DFT results

1. Ru substituting for Al at the Σ3 (112)[1-10] symmetric tilt grain boundary in L12 Al3Sc, substituting for Al 0.3 Å from the boundary plane, one solute atom per 1.64 nm²: r2SCAN (remark: not checked against measurements) energy of the segregated solute minus that of the solute on a substitutional site in bulk Al₃Sc 0.12 eV